First-principles data

K<sub>2</sub>HfAs<sub>2</sub>O<sub>8</sub> (P-3) was studied in Boltzmann equation in r2SCAN, where its fraction of the phonon thermal conductivity carried by interband tunneling at 300 K (r2SCAN BTE) equals 14 %, its average κ<sub>L</sub> (r2SCAN, 300 K) equals 1.87 W m⁻¹ K⁻¹, its anisotropy factor κ<sub>lat</sub>(max)/κ<sub>lat</sub>(min) at T = 300 K from the BTE with the r2SCAN meta-GGA equals 1.51, its r2SCAN BTE phonon thermal conductivity κ<sub>ph</sub> in the direction of poorest heat conduction at 300 K equals 1.39 W m⁻¹ K⁻¹ and its average phonon linewidth-to-frequency ratio at 300 K from the Boltzmann transport equation with r2SCAN equals 4.8 %.